Calculated properties

Q: What does HSE12 give for orthorhombic GaTaO4 (gallium tantalate) (space group Pna21, No. 33)?
A: The calculated smallest direct gap is 5.430 eV.

Q: What does HSE06 give for a tetragonal FeCu2Al4(1 0 1) slab (space group I4/mmm, No. 139) (slab thickness = 11.5 Å) (remark: doubtful: it includes the strain energy of another functional's geometry)?
A: The surface energy is 1.7 J/m².